Calculated properties

linear response in r2SCAN gives zirconium digermanide [Cmcm, #63] an electron-phonon interaction constant λ of 0.29.

Boltzmann equation in r2SCAN, with Cd's mass set to 24.3 gives chalcopyrite CdGeP2 [I-42d] (temperature: 300, mass of: Cd, mass: 24.3) a Tr(κ_ph)/3 at T = 300 K from the phonon Boltzmann equation at the r2SCAN level, with one atomic species assigned a different mass of 23.55 W/mK, a lattice thermal conductivity along the most conductive direction at 300 K (BTE, r2SCAN, atomic mass of one element changed) of 25.27 W/mK, a minimum over directions of the lattice thermal conductivity κ_l at 300 K from r2SCAN Boltzmann transport with mass substitution on one element of 22.69 W/mK, a r2SCAN-BTE phonon thermal conductivity anisotropy factor (highest/lowest direction) at 300 K after changing the atomic mass of one element of 1.11, a r2SCAN BTE isotope-pure κ_ph at T = 300 K, averaged over directions, with one element assigned a different mass of 24.56 W/mK and an average frequency-normalised phonon broadening at 300 K from Boltzmann transport in r2SCAN with a modified mass for one element of 1.08 %.

PBEsol+DMFT at 600 K with no U on the anions, paramagnetic, at long wavelengths gives double perovskite Ca2FeWO6 a n(ω→0) from DMFT of 2.38.

r²SCAN predicts that Bi3 Ga3 Zr10(10-12) surface [P-62m, #189] has a work function of 3.9 eV.